Computed values

Task: estimate the r2SCAN meta-GGA result for a Ba atom occupying a Zn lattice site (Ba_Zn) in zinc-blende ZnSe.
Answer: Bader charge of the Ba atom (defect charge 0) 1.37 e